{"formula": "hydroxylated α-cristobalite SiO₂(101) (single silanols, 4.9 OH/nm²)", "case": "reaction O-H* + O-Sn(NMe2)3* → (O)2Sn(NMe2)2* + HNMe2 (later ligand exchange; following O-H* + Sn(NMe2)4 → O-Sn(NMe2)3* + HNMe2; the grafted Sn is bonded to one O of the surface), periodic cell with a 1.63 nm² cross section", "xc": "HSE06-D3(BJ)//r2SCAN+rVV10", "remark": "the saddle covers only a later part of the step", "computed E_LUMO − E_HOMO of the thin slab in the TS configuration (surface states counted) [eV]": 3.89}
{"formula": "β-Si₃N₄(0001) with respective NH₂ and NH surface densities of 6.0 and 6.0 nm⁻²", "case": "reaction N-Si(SiCl3)(NH2)2* + NH3 → N-Si(NH2)3* + SiHCl3 (co-reactant's ligand exchange; following N-H* + Si2Cl6 → N-Si(SiCl3)Cl2* + HCl and then N-Si(SiCl3)Cl2* + NH3 → N-Si(SiCl3)Cl(NH2)* + HCl and then N-Si(SiCl3)Cl(NH2)* + NH3 → N-Si(SiCl3)(NH2)2* + HCl; the grafted Si is bonded to one NH of the surface; SiCl3 = trichlorosilyl), periodic cell with a 1.50 nm² cross section", "xc": "HSE06-D3(BJ)//r2SCAN+rVV10", "computed band gap of the thin slab before the reaction step (surface states included) [eV]": 4.40, "ε_HOMO of the starting slab relative to the vacuum level [eV]": -5.59, "E_LUMO − E_vac of the slab before reaction [eV]": -1.18, "computed thin-slab Eg including surface states after reaction and desorption of any gaseous byproduct [eV]": 4.14, "E_HOMO − E_vac of the slab after the reaction step with any gaseous product removed [eV]": -5.00, "E_LUMO − E_vac of the slab after reaction, with any gaseous byproduct removed [eV]": -0.86}
{"formula": "H-covered Si(110) with one adatom bound to each topmost Si", "case": "etch step (*Si)(*SiH)2SiI + HI(g) → (*SiH)2SiI2 + *SiH (HI breaking the Si-Si back bond), periodic slab with a lateral area of 1.25 nm²", "xc": "HSE06-D3(BJ)//r2SCAN+rVV10", "remark": "its k-points omit Γ, so the gap may be too wide", "computed initial thin-slab band gap including surface states [eV]": 2.50, "position of the slab's highest filled level prior to reaction, with the vacuum level set to zero [eV]": -5.71, "vacuum-aligned LUMO level of the starting slab [eV]": -3.20, "computed thin-slab energy gap at the reaction saddle point, taking surface states into account [eV]": 1.40, "computed electronic band gap of the product-adsorbed thin slab, with surface states included [eV]": 2.52}
{"formula": "H-covered Ge(111) with one adatom bound to each topmost Ge", "case": "etch step (*Ge)GeH3 + *Ge-H → *Ge + *Ge + GeH4(g) (GeH4 leaving, with a neighbour's H; once the site has reacted with 2 H2), periodic slab with a lateral area of 1.25 nm²", "xc": "HSE06-D3(BJ)//r2SCAN+rVV10", "remark": "its k-points omit Γ, so the gap may be too wide; may include the relief of strain in an etched pit", "computed band gap Eg of the thin slab after reaction (surface states included, any gas-phase product removed) [eV]": 0.58, "E_HOMO − E_vac of the slab (after the step, any gaseous product desorbed) [eV]": -4.89, "vacuum-referenced energy of the slab's lowest unoccupied state after reaction and desorption of any volatile product [eV]": -4.31}